NaH4I (Immm, orthorhombic) by HSE06 (remark: The exfoliation energy lies outside the usual range, so it may be wrong) → computed band gap energy E_g of the free-standing monolayer 5.48 eV
Nd3BeCrS7 (P63, hexagonal), (10-10) face, top layer Nd, then S, S and BeS by r²SCAN → surface energy per unit area 0.9 J/m2
Sr2TaN3 (Cmc21, orthorhombic), H in an interstitial position (H_i) by DD-RSH-CAM → transition level ε(1+/1−) measured from the VBM 2.71 eV, transition level ε(1+/1−) measured down from the CBM 1.17 eV
IGZO (P2/m, monoclinic), Ga vacancy defect adjacent to Si replacing Ga (VGa–SiGa), ordered alloy phase by HSE06 (remark: Si_Ga–v_Ga can rearrange into a lower defect; v_Ga can rearrange into a lower defect) → binding energy E_b for Si_Ga^• + v_Ga′′′ -> (Si_Ga–v_Ga)′′ (isolated defects minus complex) 1.44 eV
Cu2TiSe3 (C2/m, monoclinic), F replacing Se (FSe), crystallographic site 4i, (x, y, z) = (0.09, 0, 0.84) by r2SCAN with HSE06 band edges (remark: further charges may be stable) → transition level ε(1+/0) measured from the VBM 0.74 eV, donor ionization energy (1+/0) 0.10 eV
LaCr2Al20 (Fd-3m, cubic), (111) face, top layer La, then 3 Al by r²SCAN → work function φ 3.6 eV
BeSnAsP (I212121, orthorhombic), Sn vacancy defect (VSn) by r2SCAN with HSE06 band edges → transition level ε(1+/0) measured from the VBM 0.16 eV, donor ionization energy (1+/0) 1.22 eV
Zn8TeSe7 (F-43m, cubic), N replacing Se (NSe), Wyckoff site 24g, x = 0.5, y = 0.25, z = 0.25 by r2SCAN with HSE06 band edges → acceptor ionization energy (0/1−) 0.10 eV, transition level ε(0/1−) measured down from the CBM 2.02 eV
SrZn2F6 (P-31m, trigonal), (10-11) face, top layer F, then F and Zn by r²SCAN → computed E_g(surface) 5.06 eV
orthorhombic silicon disulfide (Ibam, orthorhombic), Ti replacing Si (TiSi), under the most favorable growth conditions for the defect by r2SCAN+rVV10 with HSE06 band edges → formation energy in the 0 charge state with the Fermi level at the valence band maximum 0.89 eV, formation energy in the -1 charge state with the Fermi level at the valence band maximum 3.82 eV
rock-salt scandium nitride by r²SCAN → formation energy -2.2 eV/atom; vs measured: formation enthalpy = -284.5 kJ/mol (single crystal, 298 K)
RbSbF6 (R-3), (10-11) surface, ending in half a plane of Rb over F by r²SCAN → surface energy per unit area 0.2 J/m2
zinc-blende boron nitride, O replacing N (ON) by DD-RSH-CAM (remark: further charges may be stable) → transition level ε(1+/0) measured from the VBM 5.97 eV, donor ionization energy (1+/0) 0.59 eV, acceptor ionization energy (0/1−) 6.40 eV, transition level ε(0/1−) measured down from the CBM 0.16 eV; vs measured: BN (h-BN, P63/mmc): defect level below the conduction band = 0.6 eV (for O, donor, O on N site); BN (hexagonal, P63/mmc): defect level below the conduction band = 0.56 eV (for O, donor, O on N site, temperature-dependent resistivity)
UH8C14O6 (C2/m, monoclinic), (111) face, top layer O, then H by r2SCAN+rVV10 → out-of-plane displacement of outer oxygen atoms (positive away from the slab centre) -0.40 Å
aluminum monotelluride (R3m, rhombohedral) by r2SCAN+rVV10 → computed band gap energy E_g of the free-standing monolayer 2.09 eV, computed minimum vertical band gap of the free-standing layer 2.70 eV, computed single-layer band gap including spin-orbit interaction 1.98 eV
MgZrN2 (I41/amd, tetragonal), Al replacing Mg (AlMg), under the most favorable growth conditions for the defect by r2SCAN with HSE06 band edges → formation energy in the +1 charge state with the Fermi level at the valence band maximum -0.56 eV, formation energy in the 0 charge state with the Fermi level at the valence band maximum 1.03 eV
CaAuAl4Ge2 (R-3m), (10-14) surface, ending in Al over Al and Ge by r²SCAN → surface energy per unit area 0.9 J/m2
tantalum oxynitride (C2/m, monoclinic), Nd replacing Ta (NdTa), Wyckoff position 4i (0.1, 0, 0.21), at the chemical potential limit that most favours the defect by r2SCAN with HSE06 band edges → formation energy in the +2 charge state with the Fermi level at the valence band maximum 4.83 eV, formation energy in the +1 charge state with the Fermi level at the valence band maximum 4.42 eV, formation energy in the 0 charge state with the Fermi level at the valence band maximum 5.52 eV, formation energy in the -1 charge state with the Fermi level at the valence band maximum 7.58 eV, formation energy in the -2 charge state with the Fermi level at the valence band maximum 8.68 eV
DySBr (Pmmn, orthorhombic) by HSE06 (remark: 4f levels left out) → computed band gap energy E_g of the free-standing monolayer 3.92 eV
Sr2MgH6 (P-3m1), Cu on Mg's site, in equilibrium with the phases into which the crystal would decompose by r2SCAN with HSE06 band edges (remark: further charges may be stable) → formation energy with the Fermi level at midgap 2.10 eV
ZrCoSn (P-62m), (10-10) surface, ending in half a plane of ZrCoSn over Sn by r²SCAN → work function φ 4.0 eV
Sr2MnTeO6 (I4/m, tetragonal), (101) face, top layer a half-occupied layer of Mn, then O, from the bulk band edges by HSE06 → VBM depth below vacuum 3.9 eV
BaSr3O4 (Pm-3m, cubic), (210) face, top layer Sr2O2, then BaSrO2, from the bulk band edges by HSE06 → VBM depth below vacuum 3.9 eV
LaAlO3 (I4/mcm), neutral O vacancy, site 8h at 0.23 0.72 0, O-rich by r²SCAN → formation energy E_f 6.7 eV
ZB indium arsenide, K replacing In (KIn), under the most favorable growth conditions for the defect by r2SCAN+rVV10 with HSE06 band edges (remark: further charges may be stable) → formation energy in the 0 charge state with the Fermi level at the valence band maximum 2.88 eV, formation energy in the -1 charge state with the Fermi level at the valence band maximum 3.42 eV, formation energy in the -2 charge state with the Fermi level at the valence band maximum 4.13 eV
Cd3TeS2 (Fdd2), Cd vacancy, site 16b at 0.02 0.08 0.51, in the growth that favours it most by r2SCAN+rVV10 with HSE06 band edges → formation energy with the Fermi level at midgap 1.69 eV
monoclinic hafnium oxide, La replacing Hf adjacent to La replacing Hf (LaHf–LaHf) by r²SCAN (remark: the host may rearrange around La_Hf–La_Hf(0)) → binding energy E_b for La_Hf^× + La_Hf^× -> (La_Hf–La_Hf)^× (isolated defects minus complex) 0.50 eV
In6MoO12 (R-3, rhombohedral), C replacing O (CO), 18f site at (0.02, 0.18, 0.88) by HSE06 → transition level ε(4+/3+) measured from the VBM 3.06 eV, transition level ε(4+/3+) measured down from the CBM 0.61 eV
RhIn0.5Mn0.5 (Pm-3m, cubic), disordered solid solution by r²SCAN → average Rh–In nearest-neighbor distance 2.73 Å, average Rh–Mn nearest-neighbor distance 2.69 Å
Ca3SiO (Imma, orthorhombic), B replacing Si (BSi) by r2SCAN with HSE06 band edges → no. of unpaired e⁻ (charge 0) 1, no. of unpaired e⁻ (charge -1) 0.00
cubic Laves phase LaRu2, (100) face, top layer La, then 2 Ru by r²SCAN → work function φ 2.4 eV
Sr3AlSb3 (Cmce, orthorhombic), interstitial Sr (Sr_i) by r2SCAN+rVV10 with HSE06 band edges (remark: further charges may be stable) → E_ZPL (hole capture, initial charge +1) 0.86 eV, lattice relaxation energy for hole capture by the +1 charge state 0.11 eV, peak emission energy E_em for hole capture at charge +1 (if radiative) 0.75 eV, luminescence band width at room temperature for capture of a hole by the defect with charge +1 0.18 eV